DFT results

Calculations on lithium indium tungsten oxide (LiInW2O8) (C2/c) (+3% shear strain between [100] and [010]) with PET-OMat-S (machine-learned potential) yield an energy relative to the unstrained cell of 1.343 meV/atom and a shear stress of 1.186 GPa.
Calculations on aluminum tantalum oxide (AlTaO4) (Cmc21) (+1.5% biaxial strain in the (001) plane, other dimensions held) with r²SCAN yield an energy relative to the unstrained cell of 6.939 meV/atom and a mean in-plane stress, positive in tension of 6.074 GPa.